Calculated properties

Calculations on the (010) surface of Mg2Cd3S2Se3 (Cm) (8.4 Å film) with MS-B86bl yield an E$_{vac}$ − E$_{CBM}$ of 3.57 eV.

With DFT (r2SCAN), we obtain for the (10-10) surface plane of MgVN$_{2}$ (R-3m) (6.7 Å film) an E$_{vac}$ − E$_{CBM}$ of 4.33 eV.

Calculations on the (001) surface plane of Ag$_{2}$SbF$_{8}$ (C2/m) (8.8 Å film) with BEEF-vdW yield an E$_{vac}$ − E$_{CBM}$ of 7.41 eV.

Calculations on the (010) surface of BaSI (C2/m) (9.5 Å film) with DFT-PBEsol yield an E$_{vac}$ − E$_{CBM}$ of 2.99 eV.

Calculations on the (100) surface plane of MgCd$_{2}$S$_{2}$Se (Imm2) (8.3 Å film) with HISS yield an E$_{vac}$ − E$_{CBM}$ of 3.68 eV.

With hybrid DFT (HSE06), we obtain for the (010) surface plane of PbCd$_{3}$Se$_{2}$Te$_{2}$ (Amm2) (15.1 Å film) an E$_{vac}$ − E$_{CBM}$ of 3.49 eV.

With HLE16, we obtain for the (110) surface plane of Cu$_{2}$Ge$_{3}$O$_{8}$ (C2/m) (9.7 Å film) (remark: not the ground state) an E$_{vac}$ − E$_{CBM}$ of 8.02 eV.

With optB86b-vdW, we obtain for the (100) surface of RuSeTe (P21/c) (12.3 Å film) an E$_{vac}$ − E$_{CBM}$ of 4.25 eV.